Computed values

Experimentally, MnNiSi (Pnma) has a saturation moment per atom of 0.773 μB (300 K, at 20 kOe).
Q: What does r²SCAN give for MnNiSi (space group Pnma)?
A: The maximum atomic magnetic moment μ_max is 3.17 μB, the saturation magnetic polarisation J_s is 0.99 T, the modulus of the electron spin polarization P(E_F) is 13 % and the energetic preference for ferromagnetism over the lowest-lying alternative ordering is 53 meV per magnetic atom.